NbCoP2 (#164) by r2SCAN+rVV10 -> net magnetic moment μ 0.00 Bohr magnetons per atom
ordered Nb3Mn3Ge0.75Si1.25B (#174) by r²SCAN -> net magnetic moment μ 0.00 Bohr magnetons per atom
K4InTi4SbTe8 (#156) by PBEsol (remark: the magnetic order is undecided) -> net magnetic moment μ 0.22 Bohr magnetons per atom
Pd2Pt2In (C2/c) by r²SCAN -> net magnetic moment μ 0.00 Bohr magnetons per atom
ludwigite Ni5SnO4(BO3)2 by r2SCAN+U -> net magnetic moment μ 0.00 Bohr magnetons per atom
MnB3 (P-6m2) by r²SCAN -> net magnetic moment μ 0.00 Bohr magnetons per atom
MgNbSe3 (P-1) by r2SCAN+rVV10 -> net magnetic moment μ 0.00 Bohr magnetons per atom
BiSbS3 (Pnma) by HSE06+D3 -> net magnetic moment μ 0.00 Bohr magnetons per atom
HfTaN3 (#161) by r²SCAN -> net magnetic moment μ 0.00 Bohr magnetons per atom
Ti2Ni3As4 (#187) by r2SCAN+rVV10 -> net magnetic moment μ 0.00 Bohr magnetons per atom
CaMg3Cd2Bi2Sb2 (#10) by r²SCAN -> net magnetic moment μ 0.00 Bohr magnetons per atom
YMg2Pt (#63) by r²SCAN -> net magnetic moment μ 0.00 Bohr magnetons per atom
cubic double perovskite barium zinc tungstate by r2SCANh -> net magnetic moment μ 0.00 Bohr magnetons per atom
Cr3GeTe3 (#176) by r²SCAN -> net magnetic moment μ 0.00 Bohr magnetons per atom
ScC3Bi4 (#160) by r2SCAN+rVV10 -> net magnetic moment μ 0.00 Bohr magnetons per atom
TaSe (#11) by r2SCAN+rVV10 -> net magnetic moment μ 0.00 Bohr magnetons per atom